Simulation summary

According to DFT-r2SCAN, an O atom (bonded to 1 In, 1 Ga and 1 Zn; 3.16 Å from the defect) at interstitial H (charge -1; as H on metal; nearest metals Zn at 1.6 Å, Zn at 1.7 Å, Ga at 2.5 Å, Ga at 2.8 Å and In at 3.5 Å) in non-crystalline InGaZnO4 (remark: not checked against measurements; a learned potential made the glass; usually not the lowest form at this charge; includes a lasting rearrangement of the glass; without the cell's charged background, about 0.2 eV higher per unit of positive charge; with the core hole its sign may differ) has an initial-state O 1s core-level shift (CLS) from the mean O binding energy in the defect-free film of 0.04 eV and a ΔE_B(O 1s, initial state) with respect to the same site in the defect-free cell of 0.05 eV.